Calculated properties

1. LiSnTe2 (space group R-3m): DFT-r2SCAN net magnetization 0.00 Bohr magnetons per atom
2. Ga6Pd7U4 (space group No. 229): DFT-PBE net magnetization 0.00 Bohr magnetons per atom
3. Ta2CoB5 (space group Cmcm): DFT-r2SCAN net magnetization 0.00 Bohr magnetons per atom
4. cubic double perovskite BiYBa2O6: DFT-r2SCAN net magnetization 0.00 Bohr magnetons per atom
5. PtMg2Si (space group No. 225): DFT-r2SCAN net magnetization 0.00 Bohr magnetons per atom
6. WCoSi (space group Imma): DFT-r2SCAN net magnetization 0.00 Bohr magnetons per atom
7. Y3Co4 (space group Amm2): DFT-PBE net magnetization 0.48 Bohr magnetons per atom
8. BaSiH2 (space group No. 11): DFT-HSE06 net magnetization 0.00 Bohr magnetons per atom